Calculated properties

crystal, symmetry, method, remark, formation energy [eV/atom]
OsSbSe, P21/c, PET-OMat-S (machine-learned potential), -, -0.18
Ga2In2AsSb3, "Cm, No. 8", PBEsol, -, -0.12
SnSi7Ge7C, "R3m, No. 160", LDA, -, 0.15
Hf2Nb4C5, "C2, No. 5", LDA, doubtful: it includes the strain energy of another functional's geometry, -0.80
WSiC2, "P63mc, No. 186", LDA, doubtful: it includes the strain energy of another functional's geometry, 0.32
NiCu, "P4/nmm, No. 129", PBE, doubtful: it includes the strain energy of another functional's geometry, 0.03
Ga6PAs2Sb3, "Pm, No. 6", PBE, -, -0.23
Ga4SbP3, "P-43m, No. 215", PBE, -, -0.29